[HSE06 on r2SCAN geometries] a-InGaZnO (In:Ga:Zn = 2:1:1), H atom (neighbours Ga at 1.54 Å (which has 3 O), In at 2.32 Å (6 O); nearest O at 2.41 and 2.46 Å) at interstitial H (charge -1; as H on metal; nearest metals Ga at 1.5 Å, In at 2.3 Å, In at 2.9 Å, In at 3.1 Å and In at 3.3 Å) (remark: such values missed their lab check, which had only other elements; a learned potential made the glass; usually not the lowest form at this charge; includes a lasting rearrangement of the glass): NQCC C_Q for ²H = 0.083 MHz, quadrupolar asymmetry parameter ηQ = 0.18
[r2SCAN+rVV10] one Rh atom on free-standing graphene with a six-atom hole (one ring) whose 6 rim atoms are replaced by O, where it lands, in a periodic sheet of 66 atoms: WF, atom side = 3.90 eV
[r2SCAN+rVV10] Al2O3 in the amorphous state, one Ne atom, transition state at a single cell's bottleneck: centre to nearest atom of the empty glass 1.81 Å, ring composition 5 Al and 5 O, shortest guest–glass separation Ne···O 2.13 Å (remark: a learned potential made the glass; bonds of the glass change): maximum guest harmonic frequency in the frozen-host approximation = 480 cm⁻¹, 2nd highest harmonic eigenfrequency of the guest with the glass immobilised = 380 cm⁻¹
[HSE06 ΔSCF on r2SCAN+rVV10 geometries] (101)-oriented α-cristobalite SiO2 with a single-silanol surface concentration of 4.9 × 10¹⁴ cm⁻², O atom (in C12H15HfO; bonded to H and Hf; accepting 2 H bonds from O) of the adsorbed product of the step O-Hf(MeCp)2(OMe)* + H2O → O-Hf(MeCp)2(OH)* + MeOH (earlier: Hf(MeCp)2Me(OMe) binds at O-H and loses Me as CH4), areal coverage of 0.61 per square nanometer (remark: its lab check passed, but had no case like this; the product may have lower forms): EB(O 1s) (adsorbate-free surface E_vac = 0, calibrated to one experimental line) = 537.41 eV, EB(O 1s) − EB(substrate O 1s) = -0.54 eV
[r2SCAN on r2SCAN+rVV10 geometries] bare Si(100) slab with p(2×2) dimer buckling, surface Si atom (bonded to 3 Si, and to Si of the adsorbate; 0.3 Å below the adsorbate-free surface's top heavy atom; one of 2 alike) beside intact adsorbed SiF2, areal coverage of 0.85 per square nanometer: ground-state Bader charge of Si = 0.03 e, final-state partial charge on Si from Bader analysis, including the charge of the core hole = -1.24 e, spread of the Si 2p3/2 initial-state shifts across like atoms (highest minus lowest) = 0.24 eV
[DFT-HSE06] β-silicon nitride (P63/m), pair made of a vacancy on the N sublattice and P at the Si position, q = +1, S = 1/2, 3-fold coordinated N site with a mean Si–N distance of 1.74 Å, approximate C1 symmetry (remark: this charge is never the stable one): total spin population on the N atoms = 0.34 electrons, total spin population on the P atoms = 0.28 electrons, total spin population on the Si atoms = 0.38 electrons
[PBEsol on r2SCAN geometries] an extra Co atom in organosilicate glass (SiCOH) with two methyl groups to three Si, charge +1, Fermi level at mid-gap, mean over cells' lowest sites (remark: not checked against measurements; the glass is a bond-switching model): insertion energy relative to bulk Co = 3.69 eV, solution energy relative to a free cobalt atom = -2.13 eV
[ωB97M-V//r2SCAN+rVV10] CF3COOH adsorbed on hydroxylated monoclinic ZrO2(-111), with 4.5 bridging OH per nm², coverage 0.75 per nm², reacted: split into C2O2F3 (on Zr) and H (on O), 1 O-H bond opened (remark: not checked against measurements; other products may be lower): reactive chemisorption energy, gas-phase reference (negative = exothermic) = -2.16 eV
[PBE0-D3(BJ)//ωB97X-D3(BJ)] Al(O)H → AlH + O (gas phase) (remark: not checked against measurements): bond dissociation energy D_0 = 5.02 eV
[B2GP-PLYP-D3(BJ)//ωB97X-D3(BJ)] gas-phase dissociative electron attachment e⁻ + SiMe(vinyl) → Si(vinyl) + CH3⁻ (remark: not checked against measurements): thermochemical threshold at 0 K = 3.16 eV
[ωB97X-D3(BJ)] gaseous CrBr3⁻, quintet, anion of: chromium tribromide: ZPE = 0.061 eV
[HSE06 ΔSCF on r2SCAN geometries] low-density a-InGaZnO4 (ρ = 5.24 g/cm³), O atom (neighbours Ga at 1.81 Å (which has 4 O), Ga at 1.87 Å (4 O), In at 2.23 Å (6 O)), quenched structure 3, no defects (remark: not checked against measurements; a learned potential made the glass): O 1s XPS binding energy shift vs. the mean over O atoms in the defect-free film = 0.18 eV
[rev-vdW-DF2] decomposition step of surface-bound cyclic C(CH2CH3)CH2CH2CHCHCH to cyclic C(CH2CH3)CH2CHCHCHCH plus adsorbed H on Ru(10-15) (remark: this method missed its lab check): barrier height from the adsorbed reactant to the transition state = 0.26 eV, ETS relative to the gas-phase reactant = -2.91 eV
[DFT-r2SCAN] zinc-blende GeSi (F-43m), Al at the Ge position, ordered structure, -1 charge state: Al self-force constant (same in all directions) = 11.7 eV/Å²
[DD-r2SCAN] ZrSiO4 (I41/amd), vacancy of Si, in its lowest form at each charge (remark: the same atoms are lower as another defect; a doubtful state; the supercell may bias an open shell's anisotropy; not checked against measurements): minimum principal component of the elastic dipole tensor for q = 0 (positive = expansive) = -2.7 eV, intermediate eigenvalue of the elastic dipole tensor in charge state 0 (positive for lattice expansion) = 7.6 eV, maximum eigenvalue of the elastic dipole tensor Pij for q = 0 (positive = expansive) = 13.6 eV
[ωB97M-V/SMD//B3LYP-D4] Ge–O bond-breaking reaction in aqueous HF2⁻ etching of SiGe oxide, modeled by the Ge(OH)3-OSi(OH)3 cluster, 3 additional explicit water molecules, 1 M etchant, associative mechanism (remark: this method missed its lab check): Gibbs free energy barrier at 25 °C (largest rise from the reactants or any preceding minimum, including off-path minima) = 30.4 kJ/mol, log10 of the Eyring rate constant per bond (s⁻¹) at 25 °C and 1 M etchant = 7.5, common logarithm of the per-bond second-order rate constant k2 in L mol⁻¹ s⁻¹ (Eyring theory, 25 °C, infinite dilution) = 9.8